Calculated properties

When a polar o-phase (Pca21) HfO2 (001) film with 6 layers of metal ions and vacuum on both sides (polar axis c, 1×2 cell, with 1 × (O²⁻ added on the positive face and O²⁻ taken off on the negative face) per 52 Å² cell) is calculated with PBEsol on r²SCAN+rVV10 geometries (remark: not checked against measurements; it may have no barrier to the lower form; only metastable), the surface energy σ (mean of both faces) is 1.93 J/m2, the ΔE vs. bulk monoclinic (P21/c) is 585.7 meV per cation and the E_vac at the face with positive polarisation charge referenced to E_vac at the face with negative polarisation charge is -0.48 eV. When an isolated slab with 6 metal-atom layers built from bulk non-polar Pbcn Hf0.5Zr0.5O2 in the (100) orientation (indexed on a 4.9 × 5.7 × 5.2 Å cell, Hf and Zr in alternate planes, with 1 × (O replaced by 2 F) on each face per 30 Å² cell) is calculated with LDA on r²SCAN+rVV10 geometries (remark: not checked against measurements), the surface energy σ (mean of both faces, relative to the crystal and free HF and H2O at 0 K) is 0.51 J/m2, the relative energy ΔE with the bulk m-phase (P21/c) and isolated HF and H2O at 0 K as reference states is 350.7 meV per cation, the bulk energy of the parent phase with respect to monoclinic P21/c bulk is 194.4 meV per cation and the absolute electrostatic potential energy difference between the vacuum regions on either side of the slab is 0.00 eV.